| formula | symmetry | case | method | magnetic-ion share of the DMFT DOS at the gap edge where that share is smaller (0 if gapless or if a wide band sets the gap) [%] |
|---|---|---|---|---|
| Mg9Nb7O24 | R3 | double counting: fixed, bands: r2scan, kelvin: 600 | r2SCAN+DMFT at 600 K with a fixed double counting | 0.00 |